Calculated properties

crystal & space group & case & method & remark & adsorption energy per O atom (against ½ O2, negative if bound, without zero-point energy) [eV] \\
\hline
cubic CoSi & P2$_{1}$3 & free-standing (100) slab, 1.75 nm thick,, 32 atomic layers thick, Co/Si termination on both sides, each cut 0.87 Å above the adjacent Co/Si layer, ordered O adsorption on the top side at a coverage of 5.2 atoms/nm² & DFT-r2SCAN & not checked against measurements; magnetic here, unlike the bulk, perhaps spuriously & -2.85 \\
MoP & P-6m2 & free-standing 1.12 nm thick (10-10) film, 8 atomic layers, unlike faces with the top one P-terminated, with 9.7 O atoms/nm² adsorbed in an ordered layer on the top face & PBEsol on rescaled r2SCAN geometries & not checked against measurements & -2.06 \\